We ran revPBE on alpha-quartz silica [P3$_{2}$21, trigonal] and found that its electron effective mass is 0.73 m0. In experiments on SiO2 (amorphous), the electron mass is 0.5 m_e (film, tunnelling effective mass, thermally grown thin oxide, Fowler-Nordheim tunnelling).